Calculated properties

[r2SCAN+rVV10] m-phase ZrO2 (P21/c) with a silicon content of 6.25% of all cations, coherent with the (111) plane of the polar phase at 0% biaxial strain, in its own most stable orientation, one SQS supercell (Zr30Si2O64) (remark: the monoclinic phase is strongly distorted): effective coordination of Si atoms = 4.0, average bond length of Si = 1.666 Å, effective coordination of Zr atoms = 6.1, average bond length of Zr = 2.126 Å, effective coordination of O atoms = 2.9, average bond length of O = 2.072 Å